Calculated properties

1. Si in Fd-3m, brittle cleavage along a (100) sheet of Ge solutes occupying Si lattice sites, Ge areal density 1.69 nm⁻², i.e. 1 per 4 in-plane primitive cells, uncharged cell, interlayer spacing 1.36 Å at the cut: PBEsol on rescaled r2SCAN geometries (remark: not checked against measurements; may be of another magnetic state) E_seg per Ge atom (bulk → relaxed cleavage surface, negative values weaken cohesion) -0.35 eV, relative change in relaxed work of separation with respect to the pure crystal -3.5 %, relaxed W_sep (total for the two surfaces) 2.58 J/m2